We ran DFT (PBE) on tetragonal BST 50/50 [P4/mmm, no. 123] (+1.5% axial strain in the [001] direction) and found that its mean ε_trans is -0.366 %.